DFT results

| compound | case | theory | remark | log10 of the forward rate constant from the adsorbed state (s⁻¹) at 250 °C |
|---|---|---|---|---|
| non-crystalline SiO₂ with 4.1 surface OH groups per square nanometer | reaction O-H* + Ru(EtCp)(NC4H4) → O-Ru(NC4H4)* + EtCpH (Ru(EtCp)(NC4H4) = (ethylcyclopentadienyl)(pyrrolyl)ruthenium), 1.45 nm² cell, gas at 10 Pa | transition-state theory on HSE06-D3(BJ)//r²SCAN+rVV10 | r2SCAN+rVV10 missed its lab check on sticking probabilities; a lower path may exist; one patch of a glass that a learned potential made; the adsorbed and transition states count from slightly different forms of the surface; the reference surface relaxed to a lower form; the slab has a lower form; with estimated vibrations | -7.9 |
| wurtzite CoO(0001) with 5.7 bridging OH per nm² (a model of native cobalt oxide) | reaction Ru(tmm)(CO)3 → C7H5O3Ru* + H* (by C-H scission, and then H2O leaves to the gas; Ru(tmm)(CO)3 = tricarbonyl(trimethylenemethane)ruthenium) at a full inhibitor layer of acetylacetone (enol) (bound by Hacac + OH* → C5H7O2* + H2O; 2.8 per nm²), 1.40 nm² cell, gas at 10 Pa | transition-state theory on HSE06-D3(BJ)//r²SCAN+rVV10 | not checked against measurements; with estimated vibrations | -7.0 |
| non-crystalline HfO₂ with 6.7 surface OH groups per square nanometer | reaction [C4H9S]* + Hf(MeCp)2Me(OMe) → Me* + [C4H9S]Hf(MeCp)2(OMe) (Hf(MeCp)2Me(OMe) = methoxo(methyl)bis(methylcyclopentadienyl)hafnium) at a full inhibitor layer of butanethiol (bound by BuSH + OH* → C4H9S* + H2O; 3.3 per nm²), less one molecule per cell,, 1.19 nm² cell, gas at 10 Pa | transition-state theory on HSE06-D3(BJ)//r²SCAN+rVV10 | not checked against measurements; one patch of a glass that a learned potential made; with estimated vibrations | -3.3 |
| amorphous Si₃N₄ surface with 4.3 NH₂ nm⁻² and 4.3 NH nm⁻² | reaction N-H* + Mo(MeCp)(CO)2(NO) → N-Mo(CO)2(NO)* + MeCpH (Mo(MeCp)(CO)2(NO) = dicarbonyl(methylcyclopentadienyl)(nitrosyl)molybdenum) at a full inhibitor layer of acetylacetone (enol) (bound by Hacac + NH2* → C5H7O2* + NH3; 3.4 per nm²), 1.16 nm² cell, gas at 10 Pa | transition-state theory on HSE06-D3(BJ)//r²SCAN+rVV10 | not checked against measurements; from a constrained structure, not a true saddle; its edge-sharing tetrahedra may be unusually reactive; one patch of a glass that a learned potential made; the slab has a lower form; with estimated vibrations | -43.2 |
| amorphous Ta2O5 with 4.7 OH per nm² | reaction [C4H9S]* + Ru(EtCp)2 → EtCp* + [C4H9S]Ru(EtCp) (Ru(EtCp)2 = bis(ethylcyclopentadienyl)ruthenium) at a full inhibitor layer of butanethiol (bound by BuSH + OH* → C4H9S* + H2O; 3.1 per nm²), 1.27 nm² cell, gas at 10 Pa | transition-state theory on optB88-vdW//r²SCAN+rVV10 | not checked against measurements; from a constrained structure, not a true saddle; one patch of a glass that a learned potential made; the slab has a lower form; with estimated vibrations | -15.9 |
| Si(100)-(2×1):H with one H per dimer atom | reaction Si-H* + HfCl4 → Si-Cl* + HfHCl3 at a full inhibitor layer of butylphosphonic acid (bound by BuPO3H2 + H* → PC4H10O3* + H2; 5.1 per nm²), less one molecule per cell,, 1.18 nm² cell, gas at 10 Pa | transition-state theory on optB88-vdW//r²SCAN+rVV10 | not checked against measurements; with estimated vibrations | -5.9 |
| bare Ru(0001) | reaction [C2H5S]* + Ru(EtCp)2 → EtCp* + [C2H5S]Ru(EtCp) (Ru(EtCp)2 = bis(ethylcyclopentadienyl)ruthenium) at a full inhibitor layer of ethanethiol (bound by EtSH → C2H5S* + ½ H2; 6.3 per nm²), 1.57 nm² cell, gas at 10 Pa | transition-state theory on optB88-vdW//r²SCAN+rVV10 | not checked against measurements; a structure isn't fully relaxed; an inhibitor lifts off the surface, over an unknown barrier; from a constrained structure, not a true saddle; with estimated vibrations | -38.1 |
| bare W(110) | reaction Hf(OiPr)4 → C12H27HfO4* + H* (by C-H scission; Hf(OiPr)4 = tetraisopropoxohafnium) at a full inhibitor layer of aniline (bound by aniline → C6H6N* + ½ H2; 2.0 per nm²), 1.48 nm² cell, gas at 10 Pa | transition-state theory on optB88-vdW//r²SCAN+rVV10 | not checked against measurements; with estimated vibrations | -2.3 |
| pristine TiN(100) | reaction [C4H9S]* + Ru(EtCp)(dmpd) → dmpd* + [C4H9S]Ru(EtCp) (Ru(EtCp)(dmpd) = (2,4-dimethylpentadienyl)(ethylcyclopentadienyl)ruthenium) at a full inhibitor layer of butanethiol (bound by BuSH → C4H9S* + ½ H2; 5.6 per nm²), 1.78 nm² cell, gas at 10 Pa | transition-state theory on rev-vdW-DF2//r²SCAN+rVV10 | not checked against measurements; from a constrained structure, not a true saddle; the reference layer relaxed to a lower form; with estimated vibrations | -69.3 |
| a-Si₂N₂O surface with 1.7 NH₂ nm⁻², 3.4 OH nm⁻² and 3.4 NH nm⁻² | reaction SiCl4 → SiCl3* + Cl*, 1.18 nm² cell, gas at 10 Pa | transition-state theory on optB88-vdW//r²SCAN+rVV10 | r2SCAN+rVV10 missed its lab check on sticking probabilities; its edge-sharing tetrahedra may be unusually reactive; one patch of a glass that a learned potential made; the slab has a lower form; with estimated vibrations | 5.3 |
| non-crystalline Al₂O₃ with 7.2 surface OH groups per square nanometer | reaction HfCp2Me2 → Hf(C5H5)2Me* + Me* (HfCp2Me2 = bis(cyclopentadienyl)dimethylhafnium), 1.11 nm² cell, gas at 10 Pa | transition-state theory on optB88-vdW//r²SCAN+rVV10 | r2SCAN+rVV10 missed its lab check on sticking probabilities; includes a surface proton's move; one patch of a glass that a learned potential made; other bonds change too; the slab has a lower form; with estimated vibrations | 1.3 |
| clean Cu(111) | reaction CoCp2 → Co(C5H5)* + C5H5* (CoCp2 = bis(cyclopentadienyl)cobalt) at a full inhibitor layer of aniline (bound by aniline → C6H6N* + ½ H2; 5.4 per nm²), 1.48 nm² cell, gas at 10 Pa | transition-state theory on optB88-vdW//r²SCAN+rVV10 | not checked against measurements; a surface atom is drawn up, over an unknown barrier; from a constrained structure, not a true saddle; with estimated vibrations | -23.1 |